Simulation summary

When hexagonal Mn₅Ge₃N in No. 193 is calculated with DFT (r2SCAN), the magnetization M is 0.40 μB per atom.

We ran DFT (PBEsol) on trigonal LaAl₂Ge₂ in No. 164 and found that its magnetization M is 0.00 μB per atom.

We ran r2SCAN+U on monoclinic Ca₂TaVO₆ in No. 11 and found that its magnetization M is 0.00 μB per atom.

When rhombohedral Ca₃Pt₂Au₂ in No. 146 is calculated with DFT (r2SCAN), the magnetization M is 0.00 μB per atom.

When orthorhombic Mg₂HgF₆ in No. 60 is calculated with DFT (r2SCAN), the magnetization M is 0.00 μB per atom.

When D022 NbNi₃ is calculated with DFT (r2SCAN), the magnetization M is 0.00 μB per atom.

We ran r2SCAN+U on cubic Cs₂Ge₂O₅ in No. 199 and found that its magnetization M is 0.00 μB per atom.

We ran DFT (PBE) on tetragonal TbB₂C₂ in No. 127 (remark: 4f moments left out) and found that its magnetization M is 0.00 μB per atom.

We ran DFT (r2SCAN) on hexagonal HfPdGa in No. 190 and found that its magnetization M is 0.00 μB per atom.

When NaMgAs in F-43m is calculated with r2SCAN+rVV10, the magnetization M is 0.00 μB per atom.

We ran r2SCAN+rVV10 on hexagonal FeSe in P63/mmc and found that its magnetization M is 0.00 μB per atom.

When K2NaAlAs2 in Ibam is calculated with DFT (r2SCAN), the magnetization M is 0.00 μB per atom.

We ran DFT (r2SCAN) on tetragonal Ta₂OsB₂ in No. 127 and found that its magnetization M is 0.00 μB per atom.

When monoclinic GeH₃AsO₆ in No. 7 is calculated with r2SCAN+rVV10, the magnetization M is 0.00 μB per atom.

When tetragonal vanadium(III) orthophosphate in No. 82 is calculated with r2SCAN+U, the magnetization M is 0.33 μB per atom.

We ran DFT (PBE) on rock-salt neodymium(III) nitride (remark: 4f moments left out) and found that its magnetization M is 0.00 μB per atom. As measured, it has a saturation moment per atom of 1.55 μB (NaCl type, 0 K).

When monoclinic NiMn(SeO₃)₂ in No. 14 is calculated with r2SCAN+U, the magnetization M is 0.00 μB per atom.

When Nb3Re2RuGe3 in Ima2 is calculated with DFT (r2SCAN), the magnetization M is 0.00 μB per atom.

We ran r2SCAN+rVV10 on Be13Sb in Fm-3c and found that its magnetization M is 0.00 μB per atom.

When tetragonal Cd₂BP₅ in No. 82 is calculated with DFT (PBE), the magnetization M is 0.00 μB per atom.

When tetragonal dipotassium monoxide in No. 136 is calculated with DFT (PBE), the magnetization M is 0.00 μB per atom.

We ran DFT (PBE) on hexagonal LiSrAs in No. 194 and found that its magnetization M is 0.00 μB per atom.

When monoclinic CsSbO₂ in No. 15 is calculated with DFT (PBE), the magnetization M is 0.00 μB per atom.

When tetragonal MgHf₂Pd₂ in No. 127 is calculated with DFT (PBE), the magnetization M is 0.00 μB per atom.

When HfTi2O in Cmmm is calculated with DFT (r2SCAN), the magnetization M is 0.00 μB per atom.

We ran DFT (r2SCAN) on orthorhombic HfZrSi₄ in No. 38 and found that its magnetization M is 0.00 μB per atom.

When tetragonal MnAl₂Te₄ in No. 111 is calculated with r2SCAN+rVV10, the magnetization M is 0.00 μB per atom.

When Ca2AuC2 in C2/m is calculated with DFT (PBE), the magnetization M is 0.00 μB per atom.

When hexagonal LuHf₂B₆ in No. 191 is calculated with DFT (r2SCAN), the magnetization M is 0.00 μB per atom.

When Mg4P2Te in R-3m is calculated with r2SCAN+rVV10, the magnetization M is 0.00 μB per atom.

When DyRh4Tl3 in Im-3m is calculated with DFT (r2SCAN) (remark: 4f moments left out; the magnetic order is undecided), the magnetization M is 0.06 μB per atom.

When Cs2NbOCl5 in I4mm is calculated with r2SCANh, the magnetization M is 0.00 μB per atom.